Compound  Space group  Functional  Remark  Mean electron mass [electron masses]
MgBeGe2P4  I-4  r2SCAN meta-GGA  doubtful  0.50
NaNb3O8  C2/c  DFT (PBEsol)  -  1.39
Ag4TiS4  I-42m  r2SCAN meta-GGA  -  1.22
GaAlIn2S2Se2  Pm, No. 6  r2SCAN+rVV10  -  0.21
IrCsTe2  P63/mmc, No. 194  HSE06 hybrid DFT  -  0.25
Lu2MgSiO6  R-3, No. 148  r2SCAN+D3(BJ)-ATM  -  0.43
NbAu3SeTe3  R3m, No. 160  r2SCAN meta-GGA  doubtful  0.70
SnSi2P3  P1, No. 1  r2SCAN+rVV10  doubtful  0.29
Al5In2As7  R3m, No. 160  GAM  -  0.06
MgSr4Te5  R-3m, No. 166  DFT (PBEsol)  -  0.35
AlCsSi  P-6m2, No. 187  GAM  doubtful  0.43
SnBeLi2Se4  I-4, No. 82  r2SCAN+D3(BJ)  doubtful  0.36